crystal & symmetry & case & functional & E_f [eV atom⁻¹] \\
\hline
Al0.75Ti0.25N & P63mc, hexagonal & randomly mixed alloy & r²SCAN & -1.50 \\
InP0.756Sb0.244 & F-43m, cubic & randomly mixed alloy & r2SCAN+rVV10 & -0.29 \\
Cu2HgSnSe2S2 & C2 & - & r²SCAN & -0.36 \\
tetragonal Cd3HgTe4 & I-42m, tetragonal & - & r2SCAN+rVV10 & -0.42 \\
B0.964Ga0.036As & F-43m, cubic & randomly mixed alloy & r²SCAN & -0.09 \\
In4Sn3O12 & P1 & - & r²SCAN & -1.82 \\
B0.969Ga0.031P & F-43m & random alloy & r²SCAN & -0.46 \\
monoclinic VPuBr6 & C2/m, monoclinic & - & r2SCAN+U+rVV10 & -1.42 \\